First-principles data

formula, system, method, remark, result
sp²-hybridized amorphous BN, "reaction B-N + HF → B-F + H-N of one molecule with one B-N bond, post-reaction configuration for one typical 1.44 Å bond, original first shell of the attacked B: 3 N, of the leaving N: 3 B at 104° and 120° to the bond", r2SCAN+rVV10, the glass is a bond-switching model; the molecule falls apart with no barrier, B–N distance for the scissile bond (attacked to departing atom) 2.92 Å; B–F distance (attacked atom to the molecule's F) 1.34 Å; distance between the F of the molecule and the transferred H 2.26 Å; distance d(N–H) between the leaving and transferred atoms 1.02 Å
amorphous SiBCN with 8 at.% H (Si₂₈B₂₄N₅₄C₈H₁₀ model), "reaction B-N + H2 → B-H + H-N of one molecule with one B-N bond, at one 1.44 Å bond picked for a low product, with the attacked B bonded to 2 N and 1 C, and the leaving N to 1 H and 2 B at angles of 104° and 114° to the bond, in the product", r2SCAN+rVV10, the glass is a bond-switching model, B–N distance for the scissile bond (attacked to departing atom) 4.08 Å; separation between the B under attack and the incoming molecule's attacking H 1.20 Å; distance d(H–H) between the molecule's attacking atom and the atom being transferred 3.82 Å; distance d(N–H) between the leaving and transferred atoms 1.01 Å